Computed values

formula & space group & functional & shear modulus of elasticity [GPa] & E [GPa] \\
\hline
monoclinic ZnBe$_{2}$Se$_{3}$ & Cc & r2SCAN & 46 & 114 \\
TbMnSi2 & Cmcm & r2SCAN & 81 & 199 \\
Hf5Ge3 & P63/mcm & r2SCAN & 83 & 208 \\
chalcopyrite CdSiAs2 & I-42d & r²SCAN+rVV10 & 34 & 89 \\
orthorhombic SrGa$_{2}$Si$_{2}$O$_{8}$ & Pnma & r2SCAN & 35 & 91 \\
tetragonal Ta$_{2}$B (ditantalum boride) & I4/mcm & r2SCAN & 194 & 466 \\
orthorhombic YTa$_{2}$N$_{4}$ & Cmcm & r2SCAN & 165 & 410 \\
luzonite-type Ga$_{3}$AlAs$_{4}$ & - & r2SCAN & 47 & 116 \\
cubic CuBC$_{4}$N$_{4}$ (copper(I) tetracyanoborate) & P$\bar{4}$3m & r2SCAN & 7 & 21 \\
orthorhombic CaZn$_{2}$ & Imma & r2SCAN & 27 & 69 \\
tetragonal Rh$_{3}$Ir$_{5}$ & P4/mmm & r2SCAN & 208 & 519 \\
Ba2Cu2O3 & C2/m & r2SCAN & 18 & 48 \\
cubic Hf$_{2}$TcIn & Fm$\bar{3}$m & r2SCAN & 46 & 126 \\
α-NaFeO2-type SrHfN$_{2}$ & - & r²SCAN+rVV10 & 126 & 304 \\
orthorhombic Nb$_{2}$Ni$_{2}$Si$_{3}$ & Cmcm & r2SCAN & 88 & 230 \\
hexagonal Hf$_{3}$SiC$_{2}$ & P6$_{3}$/mmc & r2SCAN & 137 & 332 \\
orthorhombic Ba$_{2}$Ga$_{3}$Ge & Fmmm & r2SCAN & 38 & 89 \\
rhombohedral MgCN$_{2}$ (magnesium cyanamide) & R$\bar{3}$m & r2SCAN & 31 & 85 \\
tetragonal YFe$_{2}$Si$_{2}$ & I4/mmm & r2SCAN & 73 & 183 \\
orthorhombic Ca$_{2}$ScO$_{3}$ & Immm & r2SCAN & 96 & 234 \\
tetragonal Cu$_{3}$FeS$_{4}$ & I$\bar{4}$2m & r2SCAN & 22 & 61 \\
hexagonal Zr$_{2}$GeTe & P6$_{3}$/mmc & r2SCAN & 57 & 145 \\
trigonal Cr$_{2}$Mn$_{3}$Ga & P$\bar{3}$m1 & r2SCAN & 67 & 159 \\
monoclinic Cd$_{2}$Sn$_{2}$Sb$_{3}$N & C2 & r2SCAN & 21 & 55 \\